Computed values

[HSE] Cd1 Mg2 O4 Zn1 in P-4m2, No. 115, -1% [001] uniaxial strain: calculated lowest direct band-gap energy E_dir = 2.938 eV